First-principles data

Calculations on KY(CO3)2 in C2/c with r²SCAN yield an effective mass of electrons of 1.30 mₑ.

With r²SCAN+rVV10, we obtain for C13H17BrClNO2 in P21 an effective mass of electrons of 3.60 mₑ.

With r²SCAN, we obtain for Sc2InPuO8 in Cmmm an effective mass of electrons of 13.00 mₑ.

Calculations on RbMgIn2Cl5 in Immm with r²SCAN+rVV10 yield an effective mass of electrons of 1.30 mₑ.

Calculations on RbNaOs2O8 in C2/m with r²SCAN yield an effective mass of electrons of 8.40 mₑ.

Calculations on GaS in C2/m with r²SCAN+rVV10 yield an effective mass of electrons of 0.37 mₑ.

Calculations on InGa2N3 in Cc with r²SCAN yield an effective mass of electrons of 0.13 mₑ.

With r²SCAN, we obtain for RaSr2OsO6(O2) in P2/m an effective mass of electrons of 1.30 mₑ.

Calculations on Cs2PbMnF6 in Fm-3m with r²SCAN+U yield an effective mass of electrons of 2.70 mₑ.

With r²SCAN+rVV10, we obtain for K2CdSnBr6 in R3 an effective mass of electrons of 0.42 mₑ.

Calculations on PbS2O3 in Pbca with r²SCAN+rVV10 yield an effective mass of electrons of 1.40 mₑ.

Calculations on Ag2CdGeTe3Se in Cm with r²SCAN+rVV10 yield an effective mass of electrons of 0.09 mₑ.

Calculations on SrCu2(BO3)2 in I-42m with r²SCAN yield an effective mass of electrons of 2.40 mₑ.

With r²SCAN+U, we obtain for Tl4PaU3O12 in Im-3m an effective mass of electrons of 2.80 mₑ.

Calculations on LaPO4 in Pnma with r²SCAN yield an effective mass of electrons of 13.00 mₑ.

Calculations on Mn2SeBr2 in R-3m with r²SCAN+rVV10 yield an effective mass of electrons of 1.40 mₑ.